Simulation summary

When a t-ZrO2 (112) slab in vacuum (P42/nmc, 8 cation layers) (indexed using lattice parameters 3.6, 3.6 and 5.2 Å, applied biaxial strain of -1.5%, nothing adsorbed) is calculated with one-shot HSE06 on r²SCAN+rVV10 orbitals and geometries (remark: not checked against measurements), the γ_surf (mean of both faces, relative to the equally strained crystal) is 1.54 J/m2, the energy relative to the unstrained bulk monoclinic (P21/c) phase is 540.1 meV per cation and the energy of the equally strained parent crystal relative to the unstrained bulk monoclinic (P21/c) phase is 107.8 meV per cation.
We ran rev-vdW-DF2 on WOCl3 adsorbed on W(110) and found that its vibrational zero-point energy change accompanying adsorption is 0.03 eV, its adsorbate net charge from Bader charge analysis is -1.23 e, its ΔWF on adsorption, 1.14 nm² per adsorbate is 0.20 eV and its highest harmonic wavenumber of the adsorbate is 633 cm⁻¹.
When atomic S adsorbed on α-cristobalite SiO2(101) with 4.9 single silanols per nm² (coverage 0.61 per nm², reacted: SOH (with OH from the surface, on Si)) is calculated with RPBE-D3//r²SCAN+rVV10 (remark: the same calculation in r2SCAN+rVV10 missed its lab check; other products may be lower), the reactive adsorption energy E_ads vs. gas-phase adsorbate (more negative = stronger binding) is -1.45 eV.
We ran rev-vdW-DF2 on adsorbed BN on Co/Si-terminated CoSi(100) (remark: this method missed its lab check) and found that its ΔE_form with BH3, NH3 and H2 gases as the energy reference is -0.51 eV.
When the surface dissociation step CH3CH(CH3)CH3* + * → CH3CH(CH2)CH3* + H* on Al/Sc-terminated Al3Sc(111) is calculated with harmonic transition-state theory on r²SCAN+rVV10//rev-vdW-DF2 (remark: the same calculation in rev-vdW-DF2 missed its lab check on barriers), the lg(k_fwd/s⁻¹) at 200 °C is -0.7, the lg(k_fwd/s⁻¹) at 300 °C is 1.5, the lg(k_fwd/s⁻¹) at 400 °C is 3.1, the log10 kb (s⁻¹ per site, unit coverages) at 300 °C is 2.5 and the log10 of the reactive sticking coefficient at 300 °C is -10.2.
We ran DD-PBE0 on HSE06 geometries on the Sc_In defect in cubic indium(III) oxide (charge +1, spin 1/2, on the In site with 6 O at a mean 2.19 Å, about C1 symmetry, nucleus: Sc with 6 O at 2.06 to 2.21 Å, part of the defect, 2.19 Å from the atom with the most spin) (remark: not checked against measurements) and found that its nuclear quadrupole coupling constant of ⁴⁵Sc is -21.4 MHz.
When CH3NCH2(ads) → CH3NCH(ads) + H(ads) on Al-terminated θ-phase CuAl2(001) is calculated with rev-vdW-DF2, the TS C···H distance (bond cleavage) is 1.69 Å, the magnitude of the TS imaginary frequency with the slab atoms held fixed is 462 cm⁻¹, the net Bader charge of the adsorbate at the transition state is -1.61 e and the zero-point energy contribution to the forward activation barrier is -0.16 eV.
We ran HSE06 hybrid DFT on an O vacancy in amorphous In-Ga-Zn oxide (In:Ga:Zn = 1:3:6) (mean over 12 sites with 1 Ga + 3 Zn around the O site) (remark: a learned potential made the glass; probably too shallow; leaves out levels buried in the valence band; some of its traps are shallow in r2SCAN, and may ionise in a larger cell) and found that its occupied defect Kohn–Sham eigenvalue relative to the CBM, charge 0 is -1.59 eV.
When CFCl⁻ formation by electron attachment to gas-phase CF2Cl with loss of a neutral fluorine atom is calculated with CCSD(T)//ωB97X-D3(BJ) (remark: not checked against measurements), the thermochemical reaction threshold ΔE(0 K) is 2.89 eV.
We ran r²SCAN+rVV10 on GaMe3 adsorbed on β-Si3N4(0001) with 6.0 F and 6.0 NH per nm² (coverage 0.67 per nm², intact) and found that its adsorption-induced deformation energy of the surface is 0.02 eV, its adsorbate contribution to the deformation energy is 0.02 eV, its interaction energy between the distorted adsorbate and distorted surface is -0.60 eV and its nonlocal dispersion contribution to the adsorption energy is -0.29 eV.
We ran HSE06 hybrid DFT on B on Si's site in zinc-blende SiGe (F-43m) (an ordered alloy, in its lowest form at each charge) (remark: the same atoms are lower as another defect; not checked against measurements) and found that its isotropic elastic dipole in charge state -1 with the Fermi level at the VBM (positive for lattice expansion) is -9.4 eV.
We ran RPBE//rev-vdW-DF2 on the reaction CH3N(CH2)CHO* → CH3NCHO* + CH2* on Cu(111) and found that its forward activation barrier from the adsorbed reactant is 1.40 eV.
When the reaction Si-O + HF → Si-F + H-O of one molecule with one Si-O bond in amorphous SiOCN with 11 at.% H (Si40O40N18C10H14 model) (one 1.64 Å bond chosen for a low-energy final state, first coordination shell 3 O + 1 C around the attacked Si and 2 Si around the leaving O, whose bond angle is 144°) is calculated with rev-vdW-DF2 on r²SCAN+rVV10 geometries (remark: the same calculation in r2SCAN+rVV10 missed its lab check on reaction energies; the glass is a bond-switching model), the overall reaction energy from the free gas molecule and guest-free glass to the product (negative if downhill) is -1.24 eV.
We ran harmonic transition-state theory on r²SCAN+rVV10//rev-vdW-DF2 on decomposition of surface-bound HBr to Br* and H* on Si-terminated C54 TiSi2 (111) (remark: the same calculation in rev-vdW-DF2 missed its lab check on barriers; the saddle is mainly another motion than the bond's breaking) and found that its lg(k_fwd/s⁻¹) at 200 °C is 12.2, its lg(k_fwd/s⁻¹) at 300 °C is 12.2, its lg(k_fwd/s⁻¹) at 400 °C is 12.1, its log10 kb (s⁻¹ per site, unit coverages) at 300 °C is 2.1 and its log10 of the reactive sticking coefficient at 300 °C is -0.4.
We ran HSE06 ΔSCF on r²SCAN+rVV10 geometries on a surface Hf atom (bonded to 6 O, and to O of the adsorbate; 1.8 Å below the adsorbate-free surface's top heavy atom) beside intact adsorbed tBuCOOH on hydroxylated m-HfO2(-111) slab with 2.3 singly coordinated and 2.3 bridge-bonded OH groups per nm² of surface (adsorbed at a surface density of 0.76 × 10¹⁴ per cm²) (remark: its lab check passed, but had no case like this; at best metastable, as a reacted form is lower; less sure for a transition metal in a compound) and found that its EB(Hf 4f7/2) − EB(substrate Hf 4f7/2) is 0.23 eV.
We ran r2SCAN meta-GGA on the N_O–Al_Zn complex in B4 zinc(II) oxide (q = 0) and found that its mean Bader charge on 3 O atoms at 2.3 Å from the defect centre is -1.43 e, its net Bader charge of one zinc atom located 2.4 Å from the centre of the defect is 1.21 e, its mean Bader charge on 2 Zn atoms at 2.5 Å from the defect centre is 1.21 e, its net Bader charge of one zinc atom located 3.0 Å from the centre of the defect is 1.28 e, its net Bader charge of one oxygen atom located 3.1 Å from the centre of the defect is -1.28 e and its mean Bader charge on 4 Zn atoms at 3.3 Å from the defect centre is 1.27 e.